Pd6Si2Ge in P3
functional: PBE
remark: doubtful: it includes the strain energy of another functional's geometry
total-energy difference E − E(ordered P-6): 17.97 meV/atom